First-principles data

Formula  System  Functional  Remark  Mg 2p3/2 core-level binding energy (CLBE, from the surface's pre-adsorption vacuum level, aligned to one measured peak) [eV]
bare MgO(100)  surface Mg atom (bonded to 4 O, and to 2 F of the adsorbate; level with the adsorbate-free surface's top heavy atom; one of 2 alike) beside reacted hexafluorobutadiene (split into C4F5 (on Mg and O) and F (on Mg)), coverage 0.71 per nm²  PBEsol ΔSCF on r2SCAN+rVV10 geometries  its lab check passed, but had no case like this; its calibration, in a metal, may not carry over; other products may be lower  54.05